Simulation summary

Calculations on Ge7SiC4 (P3m1) with PET-MAD-S 1.6 (machine-learned potential) yield an incompressibility of 109 GPa.

With hybrid DFT (HSE06), we obtain for Ta3B2 (P4/mbm) an incompressibility of 277 GPa.